We ran PBEsol on rhombohedral LaGaF₆ [R3̄] (remark: doubtful) and found that its density is 3.725 g cm⁻³, its lattice parameter a is 5.845 Å and its cell parameter along the c axis is 14.58 Å.

When orthorhombic Zr₂PtRuSi₂ [Pmn2₁] is calculated with r2SCAN, the density is 9.138 g cm⁻³, the ⟨d_NN⟩ is 2.562 Å, the lattice parameter a is 3.946 Å, the unit-cell parameter b is 6.607 Å, the cell parameter along the c axis is 7.456 Å and the mean distance between the ruthenium site and the 12 closest atoms is 2.813 Å.

We ran r2SCAN on tetragonal Ti₅Cr [P4/mmm] and found that its density is 4.978 g cm⁻³, its ⟨d_NN⟩ is 2.720 Å, its lattice parameter a is 3.037 Å, its cell parameter along the c axis is 10.54 Å and its Ti-site bond distance averaged over the first neighbor shell is 2.955 Å.

When orthorhombic Cu₂SiS₂Se [Imm2] is calculated with r2SCAN, the density is 4.455 g cm⁻³, the ⟨d_NN⟩ is 2.207 Å, the lattice parameter a is 3.745 Å, the unit-cell parameter b is 11.05 Å, the cell parameter along the c axis is 5.370 Å and the mean distance between the silicon site and the 4 closest atoms is 2.246 Å.

We ran r2SCAN on tetragonal LaAuCdGe₂ [I4̄m2] and found that its density is 9.046 g cm⁻³, its ⟨d_NN⟩ is 2.743 Å, its lattice parameter a is 4.390 Å, its cell parameter along the c axis is 11.31 Å and its mean distance between the cadmium site and the 4 closest atoms is 2.710 Å.

When Sr4PtAu [P4/mmm] is calculated with r2SCAN, the density is 5.862 g cm⁻³, the ⟨d_NN⟩ is 3.224 Å, the lattice parameter a is 5.295 Å, the cell parameter along the c axis is 7.503 Å and the mean distance between the platinum site and the 8 closest atoms is 3.213 Å.

When ScTiPd2 [P4/mmm] is calculated with r2SCAN, the density is 7.508 g cm⁻³, the ⟨d_NN⟩ is 2.752 Å, the lattice parameter a is 3.191 Å, the cell parameter along the c axis is 6.638 Å and the mean distance between the palladium site and the 13 closest atoms is 2.936 Å.

When KCu3SSe [P3m1] is calculated with r2SCAN, the density is 3.875 g cm⁻³, the ⟨d_NN⟩ is 2.379 Å, the lattice parameter a is 5.178 Å, the cell parameter along the c axis is 6.288 Å and the mean distance between the potassium site and the 6 closest atoms is 3.341 Å.

When tetragonal Nb₂TaRh [P4/mmm] is calculated with r2SCAN, the density is 11.50 g cm⁻³, the ⟨d_NN⟩ is 2.796 Å, the lattice parameter a is 3.255 Å, the cell parameter along the c axis is 6.400 Å and the mean distance between the niobium site and the 14 closest atoms is 2.989 Å.

When orthorhombic V₂Ag [Fmmm] is calculated with PBEsol, the density is 8.150 g cm⁻³, the ⟨d_NN⟩ is 2.508 Å, the lattice parameter a is 3.105 Å, the unit-cell parameter b is 4.237 Å, the cell parameter along the c axis is 12.99 Å and the mean distance between the silver site and the 12 closest atoms is 2.840 Å.

When AgMg3Zn2 [Amm2] is calculated with r2SCAN, the density is 4.885 g cm⁻³, the ⟨d_NN⟩ is 2.813 Å, the unit-cell parameter b is 8.725 Å, the cell parameter along the c axis is 5.199 Å, the average distance d_avg from Zn to the 12 nearest atoms is 2.912 Å and the average distance d_avg from Mg to the 12 nearest atoms is 2.945 Å.

When Pd2CdZn6 [P-62m] is calculated with r2SCAN, the density is 8.788 g cm⁻³, the ⟨d_NN⟩ is 2.628 Å, the lattice parameter a is 7.529 Å, the cell parameter along the c axis is 2.762 Å and the mean distance between the cadmium site and the 11 closest atoms is 2.784 Å.

We ran r2SCAN on trigonal VTaNbC₃ [P3̄m1] and found that its density is 9.541 g cm⁻³, its ⟨d_NN⟩ is 2.169 Å, its lattice parameter a is 3.103 Å, its cell parameter along the c axis is 15.06 Å and its mean distance between the vanadium site and the 6 closest atoms is 2.136 Å.

We ran r2SCAN on BaCuIn3 [Pm-3m] and found that its density is 6.489 g cm⁻³, its ⟨d_NN⟩ is 2.808 Å, its lattice parameter a is 5.187 Å and its mean distance between the copper site and the 6 closest atoms is 2.593 Å.

We ran r2SCAN on BeCdPb2Bi4 [I-4] and found that its density is 7.950 g cm⁻³, its ⟨d_NN⟩ is 2.704 Å, its lattice parameter a is 6.541 Å, its cell parameter along the c axis is 13.39 Å and its mean distance between the lead site and the 4 closest atoms is 3.025 Å.

When hexagonal Cd₂InN [P6₃/mmc] is calculated with r2SCAN, the density is 7.698 g cm⁻³, the ⟨d_NN⟩ is 2.549 Å, the lattice parameter a is 3.440 Å, the cell parameter along the c axis is 14.89 Å and the mean distance between the cadmium site and the 3 closest atoms is 2.335 Å.